Computed values

crystal & symmetry & case & functional & remark & surface energy per unit area [J m⁻²] & observed \\
\hline
ordered Cs$_{0.8}$Rb$_{0.2}$F & C2/m & (010)-oriented surface, 6.4 Å film & PET-MAD-S 1.6 (machine-learned potential) & - & 0.35 & - \\
YSc2N3 & Immm & (010) surface, 9.4 Å film & DFT (PBEsol) & doubtful: it includes the strain energy of another functional's geometry & 1.21 & - \\
NiAs-type CrSb & P63/mmc & (11-20) surface, 8.0 Å film & DFT (PBEsol) & doubtful: it includes the strain energy of another functional's geometry & 1.21 & - \\
ordered Hg$_{0.25}$Zn$_{0.75}$S & Cm & (010)-oriented surface, 5.8 Å film & DFT (PBEsol) & - & 0.41 & - \\
Li$_4$WO$_4$ & I4/m & (101)-oriented surface, 11.6 Å film & SevenNet-0+D3(BJ) (machine-learned potential) & - & 0.69 & - \\
BaSrCuO2Br & R3m & (11-20) surface, 8.2 Å film & MACE-MPA-0 (machine-learned potential) & - & 0.49 & - \\
Pb$_2$O$_3$ & P2$_1$/c & (010)-oriented surface, 11.5 Å film & DFT (PBE) & - & 0.52 & - \\
LaSO & Cmce & (110)-oriented surface, 5.4 Å film & PET-MAD-S 1.6+D3(BJ) (machine-learned potential) & - & 1.15 & - \\
GaAlS3 & C2/m & (100) surface, 7.6 Å film & PET-MAD-S 1.6 (machine-learned potential) & - & 0.20 & - \\
ilmenite LiNbO$_3$ & - & (0001)-oriented surface, 9.5 Å film & MACE-MPA-0 (machine-learned potential) & - & 0.36 & - \\
NiCu$_2$ & I4/mmm & (001)-oriented surface, 10.6 Å film & MEAM (force field) & - & 1.39 & - \\
ordered In$_{0.5}$Al$_{0.5}$N & I$\bar{4}$2d & (110)-oriented surface, 8.3 Å film & DFT (PBEsol) & - & 1.93 & - \\
TiSnO$_4$ & I$\bar{4}$m2 & (100)-oriented surface, 3.8 Å film & DFT (PBE) & doubtful: it includes the strain energy of another functional's geometry & 0.55 & - \\
HfTi$_5$N$_6$ & C2/m & (100)-oriented surface, 12.9 Å film & DFT (r2SCAN) & - & 1.79 & - \\
NbMoB4 & P6/mmm & (11-20) surface, 9.2 Å film & DFT (PBEsol) & - & 2.72 & - \\
hcp Co & - & (0001)-oriented surface, 13.9 Å film & EAM (force field) & - & 2.31 & Co (β (HCP), P63/mmc): mean surface energy 2.1 J/m² \\
fluorite-type CoSi$_2$ & - & (110)-oriented surface, 3.8 Å film & PET-OMAD-S (machine-learned potential) & - & 1.88 & - \\
InGaS$_3$ & Cc & (010)-oriented surface, 10.0 Å film & PET-OMAD-S (machine-learned potential) & - & 0.60 & - \\
CuInSe$_2$ & R3m & (11$\bar{2}$0)-oriented surface, 8.2 Å film & DFT (r2SCAN) & doubtful: it includes the strain energy of another functional's geometry & 0.34 & - \\
Zn2CdS3 & Cmc21 & (100) surface, 5.9 Å film & DFT (r2SCAN) & - & 0.49 & - \\
ordered KBa$_{1.5}$Sr$_{1.5}$ & R3m & (11$\bar{2}$0)-oriented surface, 10.6 Å film & DFT (PBE) & - & 0.25 & - \\
Lu$_2$AlGaB$_8$ & Amm2 & (010)-oriented surface, 9.2 Å film & DFT (PBEsol) & - & 2.97 & - \\
In$_2$Al$_3$AsSb$_4$ & R3m & (11$\bar{2}$0)-oriented surface, 8.9 Å film & PBE+D3(BJ) & doubtful: it includes the strain energy of another functional's geometry & 0.57 & - \\
CdZnSeTe & R3m & (11$\bar{2}$0)-oriented surface, 4.3 Å film & DFT (r2SCAN) & - & 0.28 & - \\
MgSiAs$_2$ & P3m1 & (11$\bar{2}$0)-oriented surface, 6.0 Å film & DFT (PBEsol) & - & 0.42 & - \\
Ti & P6/mmm & (0001) surface, 14.9 Å film & PET-OMat-S (machine-learned potential) & - & 1.76 & Ti (P63/mmc): mean surface energy 1.7 J/m² \\
rock-salt LiCl & - & (110)-oriented surface, 14.3 Å film & DFT (PBEsol) & - & 0.37 & - \\
Mg$_2$ZnO$_3$ & C2/m & (100)-oriented surface, 19.2 Å film & PET-OMAD-S (machine-learned potential) & - & 0.83 & - \\
Pt & - & (001)-oriented surface, 5.9 Å film & r2SCAN+SOC & - & 2.09 & Pt (Fm-3m): mean surface energy 2.28 J/m² (solid at melting point) \\
shcherbinaite (V$_2$O$_5$) & - & (010)-oriented surface, 11.6 Å film & PW91 & doubtful: it includes the strain energy of another functional's geometry & 0.58 & - \\
half-Heusler YAuPb & - & (110)-oriented surface, 4.8 Å film & PET-MAD-S 1.6 (machine-learned potential) & - & 1.05 & - \\
Ag & Fm-3m & (001) surface, 4.1 Å film & SCC-DFTB (tight binding) & - & 1.22 & Ag (Fm-3m): mean surface energy 1.14 J/m² (crystal-vapour) \\